DFT results

rhombohedral Ti₃IrNi₃Si₅ (space group R3m) / MACE-MPA-0 (machine-learned potential) / ΔE_f -0.5 eV per atom
rhombohedral LiScSn₂O₆ (space group R3) / HSE06 / ΔE_f -2.3 eV per atom
Ba2SrIn3Sn3H3 (space group R3) / MS2 (remark: doubtful: it includes the strain energy of another functional's geometry) / ΔE_f -0.5 eV per atom
tetragonal Sr₄Bi₂O (space group I4/mmm) / mBEEF / ΔE_f -1.6 eV per atom